crystal, space group, system, method, remark, calculated band gap [eV], experiment
Mn2B (101), I4/mcm, slab thickness = 4.8 Å, r2SCAN meta-GGA, doubtful, 0.00, "bulk Mn2B (phase not stated): band gap = 0 eV (a metal, no gap)"
GaAlNP, P3m1, "(11-20) surface, 3.5 Å film", DFT (PBE), -, 2.51, -
CuPt-ordered InGaP2, R3m, "(11-20) surface, 6.1 Å film", DFT (PBEsol), -, 0.58, "bulk Ga0.5In0.5P (CuPt-ordered, R3m): band gap = 1.85 eV (298 K, ordered alloy, smallest gap observed)"
In, -, "film, in (111) orientation,, approximately 8 Å thick, with Ti on the outermost In sites", DFT (PBE), -, 0.00, -
CdAl2HfO6 (11-20), P-3m1, slab thickness = 3.4 Å, HSE06@PBE, -, 4.42, -
B3 MgO, -, -, HSE06+D3(BJ), -, 5.29, "MgO (cubic, Fm-3m): band gap = 7.5 eV"
LuGaO3, P6_3/mmc, -, HSE06 hybrid DFT, -, 4.44, -
IrBr3, C2/m, "ultrathin sheet, thickness 1 layer", DFT-LDA, -, 1.67, -